DFT results

## Hf2Pt9Bi (P4/mmm), neutral Pt vacancy (site 3 of 4), 24-atom cell
DFT-HSE06 results
density of states within about 0.4 eV of the Fermi level: 0.281 states/eV per atom

## Nb2MoN3 (P-6m2), neutral Mo vacancy, 48-atom cell
DFT-HSE06 results
density of states within about 0.4 eV of the Fermi level: 0.241 states/eV per atom

## MoTa5Hf2C6 (P1)
DFT-r2SCAN results
density of states within about 0.4 eV of the Fermi level: 0.263 states/eV per atom

## Nb12Bi3Sb (Fm-3)
DFT-r2SCAN results
density of states within about 0.4 eV of the Fermi level: 0.575 states/eV per atom
energy of mixing from Nb3Bi and Nb3Sb in the Pm-3n structure: 0.313 meV/atom

## BiAm (R-3m), substitutional Ge on the Bi site, 1 out of 14
DFT-r2SCAN results
density of states within about 0.4 eV of the Fermi level: 1.807 states/eV per atom
net spin moment of the cell: 0.000 μB
largest spin moment on one atom: 6.569 μB

## Sc5SnBi4 (I4/m), As substituting for Bi, 1 in 12
DFT-r2SCAN results
density of states within about 0.4 eV of the Fermi level: 0.302 states/eV per atom

## Y3Ag2Al7 (C2/m), Zn substituting for Al (6-fold site), 1 in 21
DFT-HSE06 results
density of states within about 0.4 eV of the Fermi level: 0.315 states/eV per atom

## Ti13Nb3 (Amm2), Ta substituting for Ti (site 1 of 7), 1 in 26
HISS results
density of states within about 0.4 eV of the Fermi level: 0.699 states/eV per atom